First-principles data

Within PBEsol ΔSCF on r²SCAN geometries, the vacancy-H pair (v_Al–H_i) in 2H-AlN (charge -2, atom: Al with 4 N at 1.79 to 1.91 Å, 3.1 Å from the defect) (remark: such values missed their lab check, which had only other elements) is found to have an Al 2p core-level binding energy shift from the defect-free crystal of -1.32 eV.